r²SCAN gives Ir-193 Moessbauer spectrometry of HfInIrNi (F-43m) an Ir quadrupole splitting of 0.13 mm/s, a V_zz at the Ir nucleus of 0.86 ×10²¹ V/m² and a quadrupole asymmetry parameter for iridium of 0.00.
r2SCAN with HSE06 band edges predicts that an erbium-for-silicon substitution in beta-silicon nitride has a zero-phonon line energy E_ZPL for capture of an electron by the defect with charge 0 of 5.09 eV, a Franck-Condon shift d_FC for capture of an electron by a center of charge 0 of 2.15 eV, a free-to-bound emission peak (radiative electron capture, initial q = 0) of 2.94 eV and a FWHM at 300 K of the luminescence from electron capture by a centre of charge 0 of 0.94 eV.